Computed values

compound; symmetry; case; theory; remark; result
β-gallium sesquioxide; -; missing oxygen atom adjacent to a carbon-on-oxygen substitution, at O sites with 4 Ga neighbors (average 2.01 Å) and 3 Ga neighbors (average 1.87 Å), spin moment 0 μB in the +2 charge state and 1 μB in the +1 charge state, with the +1 charge state in a metastable structure; DD-r2SCAN; "one charge is never the lowest (negative U); one vibration describes it poorly; the host also self-traps holes; from an extrapolated curve; such barriers missed their lab check, and real ones can be far lower"; activation barrier for capture of a hole at charge +1, Marcus model 0.57 eV
InGaZnO4; P2/m; N on O's site next to Sn on In's site, with its cations ordered, on the In site with 6 O neighbours at a mean 2.19 Å and the O site with 1 Ga + 3 In neighbours at a mean 2.15 Å, net spin 1 μB at charge +1 and 0 μB at charge 0; r2SCAN; "the pair isn't bound at some charges; from an extrapolated curve; such barriers missed their lab check, and real ones can be far lower"; "Marcus-theory energy barrier to electron capture, initial charge +1 0.23 eV; classical barrier for hole capture at charge state 0 (configuration-coordinate diagram) 0.12 eV; activation barrier for capture of a hole at charge 0, Marcus model 0.13 eV"
Si (elemental silicon); -; interstitial carbon atom adjacent to antimony on a lattice site, μ_tot(q = +1) = 0 μB, μ_tot(q = 0) = 1 μB; r2SCAN; "other motions may carry the capture; such barriers missed their lab check, and real ones can be far lower"; Marcus-theory energy barrier to electron capture, initial charge +1 0.15 eV
hexagonal La2O3; P-3m1; Hf on La's site, net spin 1 μB at charge 0 and 0 μB at charge -1, in a metastable form at charge 0; r2SCAN; "one charge is never the lowest (negative U); from an extrapolated curve; such barriers missed their lab check, and real ones can be far lower"; Marcus-theory energy barrier to electron capture, initial charge 0 0.09 eV
sapphire (aluminum(III) oxide); -; molybdenum-on-aluminum substitution, μ_tot(q = 0) = 3 μB, μ_tot(q = -1) = 2 μB; DD-r2SCAN; "the carrier changes its orbital on the way; such barriers missed their lab check, and real ones can be far lower"; Marcus-theory energy barrier to electron capture, initial charge 0 0.24 eV
4H-carborundum; -; interstitial nitrogen atom adjacent to a nitrogen-on-carbon substitution, quasi-cubic (k) C site, total magnetic moment 1 μB for q = +1 and 0 μB for q = 0, metastable configuration for q = 0; HISS; "it has rearranged away from the named sites; the carrier changes its orbital on the way; such barriers missed their lab check, and real ones can be far lower"; activation barrier for capture of a hole at charge 0, Marcus model 0.08 eV
alpha-quartz germanium(IV) oxide; No. 152; fluorine-on-oxygen substitution, M_tot = 1 μ_B at q = 0, M_tot = 0 μ_B at q = -1, metastable state at q = 0; r2SCAN; "one charge is never the lowest (negative U); it has rearranged away from the named sites; the carrier moves to other atoms on the way, and a lower barrier may exist; one vibration describes it poorly; from an extrapolated curve; such barriers missed their lab check, and real ones can be far lower"; activation barrier for capture of a hole at charge -1, Marcus model 0.09 eV
zinc-blende GaAs; F-43m; Si on As's site next to a vacancy of As, net spin 0 μB at charge 0 and 1 μB at charge -1; DD-r2SCAN; "one charge is never the lowest (negative U); other motions may carry the capture; such barriers missed their lab check, and real ones can be far lower"; activation barrier for capture of a hole at charge -1, Marcus model 0.22 eV
alpha-quartz SiO2; P3221; Sn on Si's site next to a vacancy of Si, net spin 0 μB at charge -2 and 1 μB at charge -3; r2SCAN; "the same atoms are lower as another defect; a lower electronic state was found; it has rearranged away from the named sites; one charge is never the lowest (negative U); an unsure charge correction; other motions may carry the capture; one vibration describes it poorly; from an extrapolated curve; such barriers missed their lab check, and real ones can be far lower"; activation barrier for capture of a hole at charge -3, Marcus model 0.34 eV
diamond-cubic Ge; Fd-3m; In on Ge's site next to In on Ge's site, net spin 0 μB at charge 0 and 1 μB at charge -1; HISS; "the pair isn't bound at some charges; such barriers missed their lab check, and real ones can be far lower"; "Marcus-theory energy barrier to electron capture, initial charge 0 0.33 eV; activation barrier for capture of a hole at charge -1, Marcus model 0.05 eV"
monoclinic hafnium(IV) oxide; -; interstitial hydrogen atom adjacent to a tungsten-on-hafnium substitution, M_tot = 2 μ_B at q = +1, M_tot = 1 μ_B at q = 0, metastable state at q = +1; r2SCAN; "the spin is unsure; a lower electronic state was found; the carrier changes its orbital on the way; one vibration describes it poorly; from an extrapolated curve; such barriers missed their lab check, and real ones can be far lower"; Marcus-theory energy barrier to electron capture, initial charge +1 0.04 eV
HfZrO4 (hafnium zirconate); No. 7; sulfur-on-oxygen substitution, at an O site coordinated by 2 Hf and 1 Zr (mean distance 2.11 Å), magnetic moment 1 μB in charge state +3 and 0 μB in charge state +2, metastable configuration in charge state +2; DD-r2SCAN; "one charge is never the lowest (negative U); the carrier changes its orbital on the way; such barriers missed their lab check, and real ones can be far lower"; Marcus-theory energy barrier to electron capture, initial charge +3 2.31 eV